Computed values

- extra H atom at an interstitial site near the amorphous HfO2/amorphous Al2O3 interface, site in a-Al2O3 at 1.0 Å from interface no. 1, bound to 1 O in the +1 state and to 1 Al plus 1 Hf in the -1 state: TASK (remark: one site in one model; the same calculation in HSE06 missed its lab check) transition level above valence band of amorphous HfO2 (+1/-1) 3.08 eV
- O vacancy with Mg in place of Hf beside it near the interface of amorphous HfO2 on amorphous SiO2, 0.3 Å from interface 1 on the amorphous HfO2 side: HISS (remark: one site in one model; the same calculation in HSE06 missed its lab check) transition level above valence band of amorphous HfO2 (0/-2) 5.09 eV